DFT results

formula  symmetry  theory  remark  calculated electronic band gap [eV]  measured
NaAg2Mg2Ga3S8  P2, No. 3  HSE06 hybrid DFT  -  2.77  -
ordered K0.5Li0.5TaW8Se3S15  P-3m1, No. 164  HSE06 hybrid DFT  -  1.75  -
dibismuth trimolybdenum dodecaoxide (Bi2Mo3O12)  P21/c, No. 14  HSE06 hybrid DFT  -  3.69  band gap 2.88 eV
Ti4GeBi2  I4/mcm, No. 140  r2SCAN meta-GGA  -  0.00  -
LuNb3O6  P6322, No. 182  DD-RSH-CAM with spin-orbit coupling  -  2.29  -
Gd4Hf3O12  R3, No. 146  HSE06 hybrid DFT  -  5.44  -
ordered Mg0.8Zn0.2S  I4/m, No. 87  HSE06 hybrid DFT  -  2.94  -
Pt8Ge5As3S8  P1  r2SCAN meta-GGA  -  0.00  -
HoZnPO  P63mc, No. 186  HSE06 hybrid DFT  4f levels left out  1.62  -
MgBe3Te4  P-4m2, No. 115  an optimally tuned hybrid with spin-orbit coupling  -  2.98  -
ZnO  Pm-3n  DFT (PBEsol)  -  1.02  ZnO (P63mc): band gap 3.2 eV (bulk)
AlSbI4Br2  P-1, No. 2  HSE06 hybrid DFT  -  2.76  -